Calculated properties

At the r²SCAN on r²SCAN+rVV10 geometries level, the reaction Si-Si + H2O → Si-OH + H-Si of one molecule with one Si-Si bond in amorphous hydrogenated silicon with 10 at.% hydrogen content (simulated as H12Si108) (at one representative 2.35 Å bond, attacked Si coordinated to 4 Si, leaving Si coordinated to 4 Si at 98°, 100° and 102° to that bond) (remark: barely checked against measurements; a learned potential made the glass; other bonds change too; probably about 0.2 eV too low, to judge by coupled cluster on molecules; the highest of 3 saddles) shows an activation barrier (from the molecule's lowest state beside the bond) of 0.90 eV.
At the PBEsol on r²SCAN+rVV10 geometries level, an O vacancy at the 180° domain wall on (010) in polar orthorhombic (Pca2₁) Hf0.5Zr0.5O2 (tetragonal mode preserved across the wall, polar layers in registry, layered cation order along c, q = +2, defect at (0.25, 0.75, 0.25) in the nonpolar parent cell, 3-fold coordinated O site, one defect per 53 Å² of wall, wall motion with O remaining in its cation tetrahedron) (remark: not checked against measurements; the wall slides freely from some places; uncorrected for its images' field, which can attract the wall) shows a highest overall climb for the wall to pass the defect (easier direction) of 0.649 eV and a highest overall climb for the wall to pass the defect (harder direction) of 0.650 eV.
At the r²SCAN+rVV10 level, one W atom on defect-free freestanding single-layer 1H-WS2 (remark: not checked against measurements; a trap on the path costs more to leave; assumes that the spin changes freely) shows a barrier to pass through the sheet from where it lands of 2.28 eV.
According to PBEsol on r²SCAN+rVV10 geometries, a ferroelectric o-phase (Pca21) Hf0.5Zr0.5O2 (001) layer between two grounded W (110) contacts (8 cation planes thick, ordered alloy, bcc W strained to fit the film, abrupt single-domain model, polarization counted from cubic fluorite, with 1/2 H added for each outermost cation at its top interface, at the top electrode) (remark: the same calculation in r2SCAN+rVV10 missed its lab check; includes any change in the interface's bonding) has a change in the electron barrier on polarization switching (pointing away from the electrode minus toward it) of 0.07 eV.
According to r²SCAN, an In atom (bonded to 6 O; 3.78 Å from the defect) at interstitial H (charge -1; as H on metal; nearest metals In at 1.8 Å, Ga at 1.8 Å, Zn at 2.8 Å, Ga at 3.0 Å and In at 3.1 Å) in amorphous oxide with a metal composition of In:Ga:Zn = 2:3:1 (remark: such values missed their lab check, which had only other elements; a learned potential made the glass; usually not the lowest form at this charge) has a quadrupole coupling C_Q of ¹¹⁵In of 190 MHz and a field-gradient asymmetry η of 0.26.
According to RPBE//r²SCAN+rVV10, the etch step (*N)ZrF3 + H2O(g) → *NH + ZrF3(OH)(g) (H2O breaking the last Zr-N back bond; once the site has reacted with 2 HF; Zr in place of the reacting Si atom; the site also has a dative bond to *NH2) on β-Si3N4(0001) with 6.0 × 10¹⁴ NH2/cm² and 6.0 × 10¹⁴ NH/cm² (computational cell spanning 1.50 nm² in the surface plane) (remark: not checked against measurements) has an adsorption energy before reaction (negative if bound) of -0.03 eV, a reaction energy (from the separated reactants to the separated products) of -0.14 eV, a reaction energy (from the separated reactants to the adsorbed products, before desorption) of -0.37 eV and a desorption energy of the gaseous product of 0.23 eV.
According to r²SCAN+rVV10, the 180° domain wall on (010) in polar orthorhombic (Pca21) Hf0.964Y0.018Nb0.018O2 (with the tetragonal pattern reversed and the polar layers in register, which is locally Pbca, one random arrangement of 168 sites) has a mean bond length of Hf (inside a domain) of 2.145 Å, a mean bond length of Y (inside a domain) of 2.272 Å, a mean bond length of Nb (inside a domain) of 2.074 Å and a mean bond length of Hf (at the wall) of 2.144 Å.
At the r²SCAN+rVV10 level, the etch step CF4(g) → CF3 (on 1 O) + F (on 2 In) (CF4 breaking its C-F bond) on bare bixbyite In2O3(111) (1.78 nm² cell) shows a calculated gap of the thin slab with its surface states (before the step) of 1.39 eV, a calculated gap of the thin slab with its surface states (at the transition state) of 1.41 eV and a calculated gap of the thin slab with its surface states (with the products adsorbed) of 1.40 eV.
At the r²SCAN-D4//ωB97X-D3(BJ) level, the appearance of F⁺ from gaseous SiF2Br2 under electron impact (co-products: SiFBr2 + 2 e⁻) (remark: not checked against measurements) shows a thermochemical threshold energy at 0 K of 23.97 eV.
At the B2GP-PLYP-D3(BJ)//ωB97X-D3(BJ) level, the gas-phase dissociative ionization e⁻ + RhCl(PF3) → RhCl⁺ + PF3 + 2 e⁻ (remark: not checked against measurements; a ground state's spin is unsure) shows a thermochemical threshold energy at 0 K of 10.97 eV.
According to r²SCAN+rVV10//rev-vdW-DF2, the reaction WO2Cl2* → WOCl2* + O* on W(110) (remark: the same calculation in rev-vdW-DF2 missed its lab check; a pose with a barely broken bond is lower; the saddle has no imaginary mode on a rigid slab; it probably has a faster way to split; further bonds break past the saddle) has an activation barrier from the adsorbed reactant of 0.24 eV.
At the PBE0-D3(BJ) level, the gas-phase reaction AsMe2I → AsMe2 + I shows a bond dissociation enthalpy at 298 K of 224.1 kJ/mol and a reaction entropy at 298 K and 1 bar of 129 J/(mol K).
At the RPBE level, a cluster of 3 Ru atoms on TiN(111) where the next N layer is replaced in full by O (lowest-energy isomer identified, without surface reaction) (remark: the same calculation in r2SCAN+rVV10 missed its lab check; rests on an intact structure that is metastable against reacting with the surface; an idealized termination) shows an energy to detach one atom as an isolated adatom of 1.99 eV.
At the transition-state theory on r²SCAN+rVV10 level, the reaction SiH3CH3(g) → SiH2CH3* + H* (dissociative adsorption) at two neighbouring rebonded atoms at a step's foot (bare Ge and bare Ge) on Si(001)-(2×1) with SB steps having rebonded edges and H passivation away from the reaction site (cell cross-section 4.73 nm² parallel to the surface) (remark: this method missed its lab check on barriers) shows a log10 of the rate constant of crossing the barrier in s⁻¹ (from the adsorbed state, 800 °C) of 11.4 and a log10 of the rate constant of crossing the barrier in s⁻¹ (from the adsorbed state, 1000 °C) of 11.6.
At the r²SCAN+rVV10 level, Ga0.75Sc0.25N (wurtzite), In content 12.5% of cation sites (stress-free, one Ga30Sc12In6N48 SQS, most favourable unconstrained ferroelectric reversal path identified in a cell of 48 f.u.) shows a volume per cation site (at the transition state) of 25.44 Å³, a c/a ratio (at the transition state) of 1.593 and a calculated band gap (at the transition state) of 2.20 eV.
According to ωB97M-V//ωB97X-D3(BJ), gaseous InH2(OH) (name: dihydrido(hydroxo)indium) has a In 5p share of the extra electron's orbital in the relaxed anion of 57 %, a In 5s share of the extra electron's orbital in the relaxed anion of 19 %, a H 1s share of the extra electron's orbital in the relaxed anion of 11 %, a O 2p share of the extra electron's orbital in the relaxed anion of 7 %, a share of the extra electron's orbital in the relaxed anion that lies outside the free atoms' occupied shells of 6 % and a root-mean-square radius of the extra electron's orbital in the relaxed anion of 2.1 Å.
At the r²SCAN+rVV10 level, the ligand transfer F* + In(CH3)3 → CH3* + InF(CH3)2, which hands CH3 to a top Hf atom (originally bonded to 5 F and 1 O) on amorphous HfO2 with 6.7 F per nm² (1.19 nm² cell) (remark: one patch of a glass that a learned potential made; the surface is metastable, as it has a lower form) shows a Bader charge of the reacting Hf atom at the transition state of 2.75 e, a Bader charge of the reacting F atom at the transition state of -0.80 e, a Bader charge of the reacting In atom at the transition state of 1.38 e and a Bader charge of the reacting C atom at the transition state of -0.44 e.
According to r²SCAN with half a core hole, an O atom (neighbours Zn at 2.00 Å (which has 4 O), In at 2.10 Å (5 O), In at 2.11 Å (6 O), Zn at 2.13 Å (4 O); 2.59 Å from the defect) at an O vacancy (charge 0; the missing O was bonded to 2 In and 2 Zn; nearest metals In at 1.4 Å, Zn at 2.2 Å, Zn at 2.6 Å, Zn at 2.6 Å and In at 2.7 Å) in amorphous oxide with a metal composition of In:Ga:Zn = 5:1:6 (broadening = 1 eV, energy calibrated to expt. ZnO peak) (remark: not checked against measurements; a learned potential made the glass) has a peak cross-section of the O K-edge absorption (1st of 3 peaks) of 1.14 Mb, a peak cross-section of the O K-edge absorption (2nd of 3 peaks) of 0.84 Mb and a peak cross-section of the O K-edge absorption (3rd of 3 peaks) of 0.56 Mb.
At the transition-state theory on optB88-vdW//r²SCAN+rVV10 level, tricarbonyl(trimethylenemethane)ruthenium adsorbed on a full inhibitor layer of pivalic acid (bound by tBuCOOH → C5H9O2* + ½ H2; 3.4 per nm²) on clean Cu(111) surface (1.48 nm² surface unit cell, gas-phase pressure of 10 Pa) (remark: not checked against measurements; with estimated vibrations) shows a log10 of the equilibrium fractional coverage by the intact molecule, ignoring reactions (250 °C) of -8.7.
According to r²SCAN, wurtzite AlN with Gd on 16.7% of the cation sites (stress-free, one quasi-random Al40Gd8N48 cell, uniform polarization reversal through the layered hexagonal structure) (remark: not checked against measurements) has a switching barrier of 274.0 meV per formula unit and an energy of the reversed state relative to the start, with the dopants left in place of 7.0 meV per formula unit.
At the PBE0-D3(BJ)//ωB97X-D3(BJ) level, gaseous AlCl(AsH3) (name: (arsine)chloroaluminium) (remark: not checked against measurements) shows a vertical ionization energy of 8.33 eV, an adiabatic ionization energy of 7.54 eV, an adiabatic electron affinity of 0.42 eV and an anion vertical detachment energy of 0.67 eV.
According to LAK on r²SCAN geometries, an H atom (of a hydroxyl; nearest O at 0.979 and 1.96 Å; its O has Ga at 1.90 Å (which has 4 O), In at 2.28 Å (6 O), In at 2.56 Å (7 O)) at interstitial H (charge +1; as a hydroxyl; nearest metals Ga at 2.4 Å, In at 2.7 Å, Ga at 3.0 Å, Ga at 3.0 Å and In at 3.1 Å) in amorphous indium-gallium oxide (1:1 In:Ga) (remark: such values missed their lab check, which had only other elements; a learned potential made the glass) has a quadrupole coupling C_Q of ²H of 0.256 MHz and a field-gradient asymmetry η of 0.08.
At the PBEsol level, PtHg4 (space group No. 229) (crystal structure from r2SCAN) shows a mean Fermi velocity of 6.94 ×10⁵ m/s.
According to r²SCAN+rVV10//rev-vdW-DF2, the reaction Al(C2H5)3* → Al(C2H5)2* + C2H5* on Al/Ni-terminated NiAl(110) precovered with 6.4 Cl per nm² (0.94 nm² of surface per periodic cell) (remark: the same calculation in rev-vdW-DF2 missed its lab check on clean surfaces' barriers; the layer rearranges into a higher form than its reference, and a lower one may exist; the search may have missed a lower arrangement of the layer) has an energy of the transition state relative to the gas-phase reactant of -0.80 eV.
According to r²SCAN+rVV10, a hexagonal wurtzite Ga0.67Sc0.33N(0001) slab between the N-terminated (111) surfaces of two NbN electrodes shorted together (8-cation-layer monodomain film, minority cations ordered in zigzag chains, sharp interfaces, NaCl-type NbN electrodes strained to the film lattice, layer index increasing in the direction of the polarization) (remark: not checked against measurements; the electrode is strained by up to 6.2%; an electrode reconstructed) has a density of states at the Fermi level in cation plane 7 of 0.0013 per eV per cation and a density of states at the Fermi level in cation plane 8 of 0.011 per eV per cation.
According to r²SCAN, the Al-Al pair (Al on Ru's site) in Ru (space group P63/mmc) (96-site supercell, 5.05 Å apart, on lattice sites 5.06 Å apart, sharing 1 host neighbour) (remark: this method missed its lab check on indium's pairs in Cu and Ag; the interaction reaches far, so further shells and periodic images may matter) has a binding energy (positive if they attract) of 0.098 eV.
According to RPBE on r²SCAN geometries, Si substituting for Ru at the (110) antiphase boundary in RuAl (space group No. 221) (R = 1/2[1-11], after in-plane sliding away from the ideal structure) (remark: not checked against measurements; the reference site may not be converged) has a segregation energy (on the site nearest the fault plane, negative if bound) of -0.198 eV.
At the HSE06 level, Va_O in monoclinic Ga2O3 (3-fold Ga-coordinated O site, mean distance 1.87 Å, total magnetic moment 1 μB for q = +1 and 0 μB for q = 0, metastable configuration for q = +1) (remark: one charge is never the lowest (negative U); such values missed their lab check) shows a relaxation energy (charge +1, from the geometry of charge 0) of 1.25 eV, a Huang Rhys factor (charge +1, from the geometry of charge 0) of 42, an effective phonon energy (charge +1, along the +1/0 configuration coordinate) of 25 meV, a relaxation energy (charge 0, from the geometry of charge +1) of 1.40 eV, a Huang Rhys factor (charge 0, from the geometry of charge +1) of 39 and an effective phonon energy (charge 0, along the +1/0 configuration coordinate) of 31 meV.
At the LAK on r²SCAN geometries level, an In atom (bonded to 6 O; 3.85 Å from the defect) at an O vacancy holding two H (charge 0; as two H on metals; the missing O was bonded to 3 In; nearest metals In at 2.1 Å, In at 2.1 Å, In at 2.1 Å, Ga at 3.2 Å and Zn at 3.7 Å) in amorphous oxide with a metal composition of In:Ga:Zn = 1:2:1 (remark: such values missed their lab check, which had only other elements; a learned potential made the glass) shows a quadrupole coupling C_Q of ¹¹⁵In of -398 MHz.
At the r²SCAN-D4//PBE0-D3(BJ) level, the gas-phase reaction SiF3(NEtMe) → SiF3 + NEtMe (remark: not checked against measurements) shows a bond dissociation enthalpy at 298 K of 404.5 kJ/mol.
According to ωB97M-V//ωB97X-D3(BJ), gaseous NiF2⁻ (anion of: nickel difluoride) has a ground-state spin multiplicity of 2.
At the RPBE//r²SCAN+rVV10 level, the reaction Ga(acac)2* + F* + Hacac(g) → Ga(acac)3* + HF(g) at a top Ga atom (originally bonded to 5 F) on GaF3 (amorphous) (simulation cell with a 1.39 nm² cross-section parallel to the surface) (remark: not checked against measurements; a state may be metastable; crowded by its periodic images; one site of one small amorphous model) shows a reaction energy of the ligand's uptake of 1.27 eV.